First-principles data

## Au2SnF8 (P-1), electrons
r2SCAN + spin-orbit coupling results
Seebeck coefficient at 300 K (doping 1e+18 per cm³): -777 μV/K
Seebeck coefficient at 300 K (doping 1e+19 per cm³): -578 μV/K
Seebeck coefficient at 300 K (doping 1e+20 per cm³): -380 μV/K
Seebeck coefficient at 300 K (doping 1e+21 per cm³): -180 μV/K

## Ba3Al2P4 (No. 62), electrons in the conduction band
r2SCAN + spin-orbit coupling results
Seebeck coefficient at 300 K (doping 1e+18 per cm³): -534 μV/K
Seebeck coefficient at 300 K (doping 1e+19 per cm³): -342 μV/K
Seebeck coefficient at 300 K (doping 1e+20 per cm³): -183 μV/K
Seebeck coefficient at 300 K (doping 1e+21 per cm³): -58 μV/K

## Ca7CuPt2O12 (No. 5), calculated at 600 K
r2SCAN results
lattice thermal conductivity (a): 2.0 W/(m K)
lattice thermal conductivity (b): 1.5 W/(m K)
lattice thermal conductivity (c): 2.0 W/(m K)

## Li2In2GeS6 (No. 9)
r2SCAN results
powder d: 4.29 pm/V
largest d with pump and harmonic polarised alike: 7.73 pm/V
Miller ratio: 0.079 pm/V

## Ba2Bi2Si4O13 (No. 15)
r2SCAN results
rms displacement along one axis at 0 K (Ba): 0.038 Å
rms displacement along one axis at 0 K (Bi): 0.032 Å
rms displacement along one axis at 0 K (Si): 0.042 Å
rms displacement along one axis at 0 K (O): 0.061 Å

## Pd2PtAg (No. 65)
PBEsol + spin-orbit coupling results
plasma energy: 5.7 eV
root mean square Fermi speed: 0.43 ×10⁶ m/s
states of both spins at Fermi level: 1.00 per eV per atom
electron phonon coupling lambda: 0.25
transport electron phonon coupling: 0.27
phonon energy below which half of the transport coupling lies: 14 meV

## Sr3AcMn2O8 (No. 38)
r2SCAN+U results
rms displacement at 298 K (Ac, a): 0.074 Å
rms displacement at 298 K (Ac, b): 0.072 Å
rms displacement at 298 K (Ac, c): 0.057 Å
rms displacement at 298 K (O, a): 0.091 Å
rms displacement at 298 K (O, b): 0.091 Å
rms displacement at 298 K (O, c): 0.080 Å

## Sr3Ga3Ge2TaO14 (No. 150)
r2SCAN results
largest shear thickness coupling k2: 3.0 %
largest clamped film e31f: 0.53 C/m²
largest harvesting figure: 2.7 GPa